Calculations on CdZn2O3 (P3m1) with DFT (PBEsol) yield an a of 3.308 angstrom and a length of lattice vector c of 16.68 angstrom.
Calculations on a (110)-oriented slab of AlRu (around 8 angstroms thick, outermost aluminum swapped out for zirconium) with DFT-LDA yield a mean nearest-neighbor separation of 2.560 angstrom, a height difference Δz between the highest and lowest atoms of 6.718 angstrom and a nearest-neighbour distance from a substitution site to the rest of the slab of 2.570 angstrom.
Calculations on orthorhombic CoNiAl2 (Cmcm) with DFT (PBE) yield a net spin moment of 0.1 μB/atom.
Calculations on monoclinic rubidium fluorosulfite (P21/m) with DFT (PBEsol) yield a minimum nearest-neighbour distance of 1.477 angstrom.